Calculated properties

We ran RPBE//rev-vdW-DF2 on the surface step CH₂C(O)CHCHCHCH* + O* → CH₂C(O)CHCHCHC* + OH* on the (111) face of platinum (remark: not checked against measurements) and found that its energy of reaction with all species adsorbed separately is 0.31 eV.

We ran r2SCAN+rVV10//rev-vdW-DF2 on the reaction Al(N(CH3)2)2(iPr-amd)* → Al(N(CH3)2)(iPr-amd)* + N(CH3)2* on Al-terminated NiAl(100) (iPr-amd: N,N'-diisopropylacetamidinate) (remark: this method puts whole depositions too far uphill) and found that its energy of reaction with all species adsorbed separately is -0.54 eV.

When the splitting of adsorbed Ir(cod) into adsorbed Ir(cyclo[CCH₂CH₂CHCHCH₂CH₂CH]) and adsorbed H on iridium(100) (cod: 1,5-cyclooctadiene) is calculated with optB88-vdW//rev-vdW-DF2 (remark: this method puts whole depositions too far uphill), the energy of reaction with all species adsorbed separately is -0.04 eV.

We ran optB88-vdW//rev-vdW-DF2 on the reaction AlH2(acac)* → AlH(acac)* + H* on Al/Cu-terminated θ-CuAl2(101) (acac: acetylacetonate) (remark: this method puts whole depositions too far uphill) and found that its energy of reaction with all species adsorbed separately is -0.29 eV.

We ran rev-vdW-DF2//r2SCAN+rVV10 on the etch step *MoI + *I → MoI2(g) (the Mo is an adatom, and takes I from the terrace) on Mo(110) with 0.9 I per nm² on its terrace (1.12 nm² cell) (remark: not checked against measurements) and found that its ΔE_rxn before desorption of the products is 0.18 eV.

When the reaction Rh(MeCp)(chd)* + O* → Rh(chd)* + cyclo[C(CH3)(O)CHCHCHCH]* on Rh(100) (chd: 1,3-cyclohexadiene) is calculated with optB88-vdW//rev-vdW-DF2 (remark: this method puts whole depositions too far uphill; an adsorbed state has a lower form, perhaps behind a barrier), the energy of reaction with all species adsorbed separately is -2.21 eV.

We ran rev-vdW-DF2 on the surface reaction Si₂H₆* + Cl* ⟶ SiH₃SiH₂* + HCl* over Si-terminated CoSi₂(111) with 9.0 nm⁻² of preadsorbed Cl (A = 1.12 nm²) (remark: not checked against measurements; the surface itself rearranges; the layer rearranges into a higher form than its reference, and a lower one may exist; an adsorbed state may be short-lived; may include a further rebuilding of the surface) and found that its energy of reaction with all species adsorbed separately is 0.74 eV.

We ran RPBE//rev-vdW-DF2 on the elementary step cyclo[CH(SiH₃)CHCHCHCH]_ads → cyclo[CH(SiH₂)CHCHCHCH]_ads + H_ads at the Si-terminated Mo₅Si₃(110) surface (remark: not checked against measurements) and found that its energy of reaction with all species adsorbed separately is -0.87 eV.

When the reaction O-Sb(NMe2)2* + O → O-Sb(NMe2)(NMeCH2)* + OH (hydrogen abstraction by a radical; following O-H* + Sb(NMe2)3 → O-Sb(NMe2)2* + HNMe2; the grafted Sb is bonded to one O of the surface) on hydroxylated (101) surface of α-cristobalite SiO₂, 4.9 OH nm⁻², all single silanols (surface supercell of 1.63 nm²) is calculated with RPBE//r2SCAN+rVV10 (remark: not checked against measurements), the reaction energy with both reactants and products at infinite separation is -0.86 eV.

We ran r2SCAN+rVV10//rev-vdW-DF2 on the reaction Al(CH3)2F* → Al(CH3)F* + CH3* on Al/Ru-terminated RuAl(110) (remark: this method puts whole depositions too far uphill; the slab's lower magnetic state isn't used) and found that its energy of reaction with all species adsorbed separately is -0.27 eV.

When the reaction CH3CH2OH* → CH3CHOH* + H* on Ru(0001) precovered with 1.3 dmbd per nm² (1.59 nm² cell, dmbd: 2,3-dimethylbutadiene) is calculated with optB88-vdW//rev-vdW-DF2 (remark: not checked against measurements), the energy of reaction with all species adsorbed separately is 0.01 eV.